{"formula": "(101)-oriented alpha-cristobalite SiO2 with 4.9 Q3 Si-OH surface sites per nm²", "case": "band of the torsion of OH bonded to Si (one mode per cell) at the reacting site after the step Hf-O-H* + TiCl4 → Hf-O-TiCl3* + HCl (earlier: HfCl4 binds at O-H and loses Cl as HCl, then H2O replaces the grafted group's Cl with OH, releasing HCl (three times)), cell area 1.6 nm²", "xc": "r2SCAN+rVV10", "remark": "the product may have lower forms; less sure, as it couples to atoms that were held", "band composition (share of the assigned motion) [%]": 68}